MACE-MPA-0 (machine-learned potential) run on BiLaTe3 [Cmcm, orthorhombic] finished: volume = 35 Å³/atom
rev-vdW-DF2 run on Bi4SeS5, freestanding sheet (remark: doubtful) finished: ionization energy = 6.6 eV
GGA-PBEsol run on Mg3Zn5O8 [Pm], +2% uniaxial strain along [001], other dimensions held finished: hole mass (harmonic mean over directions) = 0.774 m_e, energy relative to the unstrained cell = 2.529 meV/atom, uniaxial stress, positive in tension = 3.706 GPa
GGA-PBE run on MnCd3Se4 [Pmm2, orthorhombic] finished: mean electron effective mass = 0.12 m_e